Q: What does GLLB-SC give for the yttrium gallium aluminum nitride YGa2AlN4 in Pm (-2.4% isotropic strain within the (001) plane)?
A: The computed minimum direct band gap is 3.653 eV.